Calculations on BeLi2SiTe4 [I-4, no. 82] with r2SCAN+rVV10 yield an average vibrational frequency of the lithium atoms of 304 cm⁻¹, an average vibrational frequency of the beryllium atoms of 419 cm⁻¹, an average vibrational frequency of the silicon atoms of 326 cm⁻¹ and an average vibrational frequency of the tellurium atoms of 99 cm⁻¹.
With r2SCAN+U, we obtain for W2FeYO8 [P-1, no. 2] an average vibrational frequency of the yttrium atoms of 187 cm⁻¹, an average vibrational frequency of the iron atoms of 169 cm⁻¹, an average vibrational frequency of the tungsten atoms of 187 cm⁻¹ and an average vibrational frequency of the oxygen atoms of 456 cm⁻¹.
With r2SCAN+rVV10, we obtain for H3OCdCl3 [Pnma, no. 62] an average vibrational frequency of the cadmium atoms of 94 cm⁻¹, an average vibrational frequency of the oxygen atoms of 447 cm⁻¹, an average vibrational frequency of the hydrogen atoms of 1561 cm⁻¹ and an average vibrational frequency of the chlorine atoms of 154 cm⁻¹.
With r2SCAN, we obtain for Li2Cu3Se4O14 [C2/c, no. 15] an average vibrational frequency of the lithium atoms of 352 cm⁻¹, an average vibrational frequency of the copper atoms of 201 cm⁻¹, an average vibrational frequency of the selenium atoms of 289 cm⁻¹ and an average vibrational frequency of the oxygen atoms of 447 cm⁻¹.
With r2SCAN+rVV10, we obtain for Bi6TeO12 [R-3, no. 148] an average vibrational frequency of the bismuth atoms of 109 cm⁻¹, an average vibrational frequency of the tellurium atoms of 245 cm⁻¹ and an average vibrational frequency of the oxygen atoms of 364 cm⁻¹.
Calculations on orthorhombic HfCaO3 with r2SCAN yield an average vibrational frequency of the calcium atoms of 210 cm⁻¹, an average vibrational frequency of the hafnium atoms of 164 cm⁻¹ and an average vibrational frequency of the oxygen atoms of 413 cm⁻¹.
With r2SCAN, we obtain for TlHPO3 [P21/c, no. 14] an average vibrational frequency of the thallium atoms of 43 cm⁻¹, an average vibrational frequency of the hydrogen atoms of 1563 cm⁻¹, an average vibrational frequency of the phosphorus atoms of 578 cm⁻¹ and an average vibrational frequency of the oxygen atoms of 456 cm⁻¹.
Calculations on BeZnSe2 [P3m1, no. 156] with r2SCAN yield an average vibrational frequency of the zinc atoms of 160 cm⁻¹, an average vibrational frequency of the beryllium atoms of 419 cm⁻¹ and an average vibrational frequency of the selenium atoms of 165 cm⁻¹.
Calculations on NpNiBaS3 [Cmcm, no. 63] with r2SCAN yield an average vibrational frequency of the barium atoms of 85 cm⁻¹, an average vibrational frequency of the nickel atoms of 139 cm⁻¹, an average vibrational frequency of the neptunium atoms of 103 cm⁻¹ and an average vibrational frequency of the sulfur atoms of 236 cm⁻¹.
With r2SCAN+U, we obtain for MnGeTeO6 [P-31c, no. 163] an average vibrational frequency of the manganese atoms of 165 cm⁻¹, an average vibrational frequency of the germanium atoms of 283 cm⁻¹, an average vibrational frequency of the tellurium atoms of 261 cm⁻¹ and an average vibrational frequency of the oxygen atoms of 491 cm⁻¹.
Calculations on La2Pt2O7 [Fd-3m] with r2SCAN yield an average vibrational frequency of the lanthanum atoms of 141 cm⁻¹, an average vibrational frequency of the platinum atoms of 186 cm⁻¹ and an average vibrational frequency of the oxygen atoms of 437 cm⁻¹.
With r2SCAN, we obtain for Sc4S3 [Cmmm, no. 65] an average vibrational frequency of the scandium atoms of 193 cm⁻¹ and an average vibrational frequency of the sulfur atoms of 292 cm⁻¹.